DFT results

## Mg2Pd3Sb (P-3m1), +2.4% isotropic strain within the (0001) plane
r2SCAN results
remark: without LO-TO splitting
highest phonon wavenumber at q = 0 (without LO–TO splitting): 261 1/cm

## Rh2CoAl4 (R-3m)
MACE-MPA-0 (machine-learned potential) results
elastic stiffness constant C44: 66.40 GPa
VRH Poisson's ratio: 0.284
polycrystalline longitudinal sound velocity: 6.489 km s⁻¹
v_t (polycrystal): 3.563 km s⁻¹
Θ_D (elastic): 485.6 K